Calculated properties

Within DFT-r2SCAN, Ca2YMg2 in Cmmm is found to have a states at the Fermi level of 0.83 per eV per atom.
Sr3SnS4 in I4/mmm was studied in r2SCAN+rVV10, where its bulk modulus equals 56 GPa.
Within r2SCAN+U, Li$_{2}$CrV(PO$_{4}$)$_{2}$(OH)$_{2}$ in P-1 is found to have a magnetisation of 0.34 T.
Mg5Sb4 in Cmce was studied in DFT-r2SCAN, where its colour CIELAB (L*) equals 75, its colour CIELAB (a*) equals 1, its colour CIELAB (b*) equals -3 and its colour CIELAB (C*) equals 3.
Within DFT-r2SCAN, Ba$_{5}$Cu$_{2}$ in C2/c is found to have a mean Bader basin volume (Ba) of 44.7 Å³ and a mean Bader basin volume (Cu) of 45.7 Å³.
Within DFT-r2SCAN, CaAuGa in Pnma is found to have a resistivity times mean free path along worst axis of 28.6 ×10⁻¹⁶ Ω m².
La$_{2}$Ni$_{4}$CuGa$_{3}$ in P-4m2 was studied in DFT-r2SCAN, where its width of hyperbolic range equals 0.00 eV and its mean interband ε2 from 800 to 2500 nm equals 36.
C$_{34}$H$_{26}$O$_{4}$ in P-1 was studied in r2SCAN+rVV10, where its electron mass (at 12° from a) equals 3.5 m_e, its electron mass (at 11° from b) equals 9.5 m_e and its electron mass (at 2° from the normal to the ab plane) equals 25 m_e.
Within DFT-r2SCAN, Ni$_{4}$Pt$_{4}$Ga in I4/mmm is found to have a shear modulus of 90.6 GPa, a Young's modulus of 240 GPa, a Poisson ratio of 0.32, a density of 15.3 g/cm³, a hydrostatic bulk modulus of 227 GPa and a universal anisotropy index of 0.64.
Hf$_{2}$Co$_{2}$Ga in Immm was studied in DFT-r2SCAN, where its field gradient Vzz (Hf) equals 6.71 ×10²¹ V/m², its field gradient's asymmetry (Hf) equals 0.79, its quadrupole coupling size (Hf) equals 546 MHz, its highest NQR line (Hf) equals 109 MHz, its field gradient Vzz (Co) equals 2.53 ×10²¹ V/m² and its field gradient's asymmetry (Co) equals 0.63.
PaPu$_{4}$O$_{10}$ in I4/m was studied in r2SCAN+U, where its nearest neighbours (Pa–O) equals 2.30 Å and its nearest neighbours (Pu–O) equals 2.34 Å.
Within r2SCAN+rVV10 shifted to the HSE06 gap, TmSCl in Pmmn (remark: 4f levels left out) is found to have an onset of direct absorption at 1 per μm of 4.53 eV, a computed onset above band gap of 0.63 eV, an onset of direct absorption at 10 per μm of 4.60 eV, a direct absorption at 589 nm of 0.00 per μm and an efficiency of an ideal solar cell 0.5 μm thick by direct absorption of 0.0 %.
AgV$_{2}$(PO$_{4}$)(P$_{2}$O$_{7}$) in C2/c was studied in r2SCAN+U, where its electrons per atom (filled shells, Ag 4d) equals 10, its band centre from the valence band top (filled shells, Ag 4d) equals -2.04 eV, its electrons per atom (filled shells, V 3d) equals 3.1, its band centre from the valence band top (filled shells, V 3d) equals -2.39 eV, its electrons per atom (filled shells, P 3p) equals 1.1 and its band centre from the valence band top (filled shells, P 3p) equals -7.04 eV.
AcTi$_{4}$S$_{8}$ in R-3m was studied in DFT-r2SCAN, where its net moment equals 0.01 μB per atom.
Within DFT-r2SCAN, NH4LuP2O7 in P21/c is found to have an electron density of states mass of 0.54 m_e, an effective density of conduction states at 300 K of 1e+19 per cm³, a distance to the next conduction band of 1.11 eV, a hole mass of 18 m_e, a hole density of states mass of 14 m_e and an effective density of valence states at 300 K of 1.4e+21 per cm³.
Within DFT-r2SCAN, ordered ZrIn$_{0.8}$Ga$_{0.2}$ in P4/mmm is found to have a reflectance (450 nm) of 46 %, a reflectance (550 nm) of 45 %, a reflectance (633 nm) of 49 % and a reflectance (650 nm) of 49 %.